Calculations on Ti2CrFe4Be [P4/mmm] with r²SCAN yield an electrical resistivity due to phonon scattering at 300 K in the direction of highest conductivity, calculated with r²SCAN of 27.37 uOhm cm, a resistivity anisotropy ρ_max/ρ_min (r2SCAN) of 1.2, a r2SCAN electron-phonon resistivity at 77 K in the Ziman approximation of 2.52 uOhm cm, a r2SCAN relative temperature coefficient of the electron-phonon resistivity, d(ln ρ)/dT, at 300 K of 0.407 % per K, a Drude relaxation time at 300 K (r2SCAN) of 49.9 fs and a plasma energy ħω_p (r2SCAN) of 1.84 eV. With r²SCAN, we obtain for 1H-CaAlSi [P-6m2] an electrical resistivity due to phonon scattering at 300 K in the direction of highest conductivity, calculated with r²SCAN of 36.23 uOhm cm. Calculations on beta1-InMg3 with r²SCAN yield an electrical resistivity due to phonon scattering at 300 K in the direction of highest conductivity, calculated with r²SCAN of 10.38 uOhm cm, a resistivity anisotropy ρ_max/ρ_min (r2SCAN) of 1.03, a r2SCAN electron-phonon resistivity at 77 K in the Ziman approximation of 1.81 uOhm cm, a r2SCAN relative temperature coefficient of the electron-phonon resistivity, d(ln ρ)/dT, at 300 K of 0.358 % per K, a Drude relaxation time at 300 K (r2SCAN) of 12.6 fs and a plasma energy ħω_p (r2SCAN) of 6.10 eV. Calculations on ThYP2 [R-3m] with r²SCAN yield an electrical resistivity due to phonon scattering at 300 K in the direction of highest conductivity, calculated with r²SCAN of 13.22 uOhm cm, a resistivity anisotropy ρ_max/ρ_min (r2SCAN) of 1.22, a r2SCAN electron-phonon resistivity at 77 K in the Ziman approximation of 2.03 uOhm cm, a r2SCAN relative temperature coefficient of the electron-phonon resistivity, d(ln ρ)/dT, at 300 K of 0.38 % per K, a τ_Drude(300 K) of 15.1 fs and a plasma energy ħω_p (r2SCAN) of 4.65 eV. Calculations on Ag3Pd2Sr [P6/mmm] with r²SCAN yield an electrical resistivity due to phonon scattering at 300 K in the direction of highest conductivity, calculated with r²SCAN of 5.81 uOhm cm, a resistivity anisotropy ρ_max/ρ_min (r2SCAN) of 1.31, a r2SCAN electron-phonon resistivity at 77 K in the Ziman approximation of 1.45 uOhm cm, a r2SCAN relative temperature coefficient of the electron-phonon resistivity, d(ln ρ)/dT, at 300 K of 0.344 % per K, a τ_Drude(300 K) of 25.0 fs and a plasma energy ħω_p (r2SCAN) of 5.32 eV. Calculations on ZnRhMgLi [F-43m] with r²SCAN yield an electrical resistivity due to phonon scattering at 300 K in the direction of highest conductivity, calculated with r²SCAN of 6.85 uOhm cm, a resistivity anisotropy ρ_max/ρ_min (r2SCAN) of 1, a r2SCAN electron-phonon resistivity at 77 K in the Ziman approximation of 1.15 uOhm cm, a r2SCAN relative temperature coefficient of the electron-phonon resistivity, d(ln ρ)/dT, at 300 K of 0.37 % per K, a Drude relaxation time at 300 K (r2SCAN) of 16.5 fs and a plasma energy ħω_p (r2SCAN) of 6.58 eV. Calculations on Li2PdH2 [I4/mmm] with r²SCAN yield an electrical resistivity due to phonon scattering at 300 K in the direction of highest conductivity, calculated with r²SCAN of 7.41 uOhm cm, a resistivity anisotropy ρ_max/ρ_min (r2SCAN) of 18.27, a r2SCAN electron-phonon resistivity at 77 K in the Ziman approximation of 0.79 uOhm cm, a r2SCAN relative temperature coefficient of the electron-phonon resistivity, d(ln ρ)/dT, at 300 K of 0.56 % per K, a τ_Drude(300 K) of 42.8 fs and a plasma energy ħω_p (r2SCAN) of 3.25 eV. Calculations on CaNiPN [P4/nmm] with r²SCAN yield an electrical resistivity due to phonon scattering at 300 K in the direction of highest conductivity, calculated with r²SCAN of 21.53 uOhm cm and an electron–phonon resistivity ρ_e-ph at 300 K times mass density of 130.7 μΩ cm g/cm³. With r²SCAN, we obtain for MgIr4Al3 [Im-3m] an electrical resistivity due to phonon scattering at 300 K in the direction of highest conductivity, calculated with r²SCAN of 1.62 uOhm cm, a resistivity anisotropy ρ_max/ρ_min (r2SCAN) of 1, a r2SCAN electron-phonon resistivity at 77 K in the Ziman approximation of 0.22 uOhm cm, a r2SCAN relative temperature coefficient of the electron-phonon resistivity, d(ln ρ)/dT, at 300 K of 0.391 % per K, a Drude relaxation time at 300 K (r2SCAN) of 82.5 fs and a plasma energy ħω_p (r2SCAN) of 6.04 eV. Calculations on Li2PdSb [F-43m] with r²SCAN yield an electrical resistivity due to phonon scattering at 300 K in the direction of highest conductivity, calculated with r²SCAN of 14.22 uOhm cm, a resistivity anisotropy ρ_max/ρ_min (r2SCAN) of 1, a r2SCAN electron-phonon resistivity at 77 K in the Ziman approximation of 2.61 uOhm cm, a r2SCAN relative temperature coefficient of the electron-phonon resistivity, d(ln ρ)/dT, at 300 K of 0.359 % per K, a Drude relaxation time at 300 K (r2SCAN) of 9.5 fs and a plasma energy ħω_p (r2SCAN) of 6.02 eV. With r²SCAN, we obtain for Tc2NbSb [Fm-3m] an electrical resistivity due to phonon scattering at 300 K in the direction of highest conductivity, calculated with r²SCAN of 29.05 uOhm cm, a resistivity anisotropy ρ_max/ρ_min (r2SCAN) of 1, a r2SCAN electron-phonon resistivity at 77 K in the Ziman approximation of 3.91 uOhm cm, a r2SCAN relative temperature coefficient of the electron-phonon resistivity, d(ln ρ)/dT, at 300 K of 0.37 % per K, a Drude relaxation time at 300 K (r2SCAN) of 29.8 fs and a plasma energy ħω_p (r2SCAN) of 2.38 eV. With r²SCAN, we obtain for Al2NiLi [Fm-3m] an electrical resistivity due to phonon scattering at 300 K in the direction of highest conductivity, calculated with r²SCAN of 4.93 uOhm cm, a resistivity anisotropy ρ_max/ρ_min (r2SCAN) of 1, a r2SCAN electron-phonon resistivity at 77 K in the Ziman approximation of 0.43 uOhm cm, a r2SCAN relative temperature coefficient of the electron-phonon resistivity, d(ln ρ)/dT, at 300 K of 0.41 % per K, a Drude relaxation time at 300 K (r2SCAN) of 20.6 fs and a plasma energy ħω_p (r2SCAN) of 6.94 eV.